DFT results

| compound | space group | functional | remark | formation energy [eV/atom] |
|---|---|---|---|---|
| FePt2Co | #123 | DFT-r2SCAN | - | -0.2 |
| Ni5Pt4Co2Fe2 | #8 | DFT-r2SCAN | - | -0.1 |
| Ni3Pt2 | #71 | BEEF-vdW | doubtful: it includes the strain energy of another functional's geometry | 0.0 |
| AgCoCaSi2 | #119 | DFT-r2SCAN | - | -0.3 |
| C5H5ClIP | #11 | DFT (LDA) | doubtful: it includes the strain energy of another functional's geometry | 0.0 |
| Ni3Sb4 | #12 | MACE-MPA-0 (machine-learned potential) | - | -0.2 |
| Mn3Fe7Ni2Pd2 | P4mm | GAM | doubtful: it includes the strain energy of another functional's geometry | 0.2 |
| Ni2Cu2TiLa | #164 | OFR2 | doubtful: it includes the strain energy of another functional's geometry | -0.2 |
| Rh2MnSO8 | #10 | DFT-PBEsol | doubtful | -1.0 |
| Sn2NaAs2 | #166 | revTPSS | doubtful: it includes the strain energy of another functional's geometry | -0.3 |
| Pd8CeLa3Cd4 | #166 | DFT-r2SCAN | - | -0.7 |
| NaTi2O4 | Pnma | WC | - | -3.0 |
| Pt4Ni3PdAu4In4 | I4mm | TM | doubtful: it includes the strain energy of another functional's geometry | -0.2 |
| Mn2MgC | #160 | WC | - | 0.0 |
| BaSrPt2Zn3 | Cm | DFT-HSE06 | doubtful: it includes the strain energy of another functional's geometry | -0.6 |
| FeBaTeO6 | #149 | rSCAN | doubtful: it includes the strain energy of another functional's geometry | -1.9 |
| ZnLiTlS2 | #119 | DFT-PBEsol | - | -0.8 |
| Ir3Ti5 | #229 | DFT-PBEsol | - | -0.7 |
| UPdBi2 | P4/nmm | PET-OMat-S (machine-learned potential) | - | -0.2 |
| Sn3CdO4 | #107 | HSE06+D3(BJ) | doubtful: it includes the strain energy of another functional's geometry | -1.2 |
| Ni3Pt2Co3 | #160 | DFT-r2SCAN | - | 0.0 |
| Cd2IrSr2 | #12 | DFT-r2SCAN | - | -0.3 |
| Li2Ba2AsBi | #38 | TPSS | doubtful: it includes the strain energy of another functional's geometry | -1.0 |
| PtCuGaMg | F-43m | DFT-r2SCAN | - | -0.5 |
| USb2O6 | #164 | DFT-r2SCAN | - | -2.0 |
| ordered Ga0.75Al0.25P0.75As0.25 | #25 | PET-MAD-S 1.6 (machine-learned potential) | - | -0.5 |
| boron monosulfide (BS) | #194 | DFT (LDA) | - | 0.7 |
| MgCd3STe3 | P3m1 | PBEsol+D3(BJ) | doubtful: it includes the strain energy of another functional's geometry | -0.5 |
| Fe4BaO7 | #176 | r2SCAN+rVV10 | not the ground state | -1.9 |
| PtAg5 | P-62m | RPA@r2SCAN | doubtful: it includes the strain energy of another functional's geometry | 0.0 |
| AgY2Mg | #99 | OFR2 | - | -0.1 |
| ordered Hf0.5Zr0.5Co2 | #164 | DFT-PBEsol | - | -0.4 |